DFT results

The (010) surface of CaMg2Rh [Pnma] (3.9 Å film) was studied in HSE (remark: doubtful: it includes the strain energy of another functional's geometry), where its specific surface energy equals 0.77 J/m^2.

Within r²SCAN+SOC, a (11-20) slab of trigonal Cu₂LaSrSb₂ [P-3m1, #164] (film 8.8 angstroms in thickness) (remark: doubtful: it includes the strain energy of another functional's geometry) is found to have a specific surface energy of 0.98 J/m^2.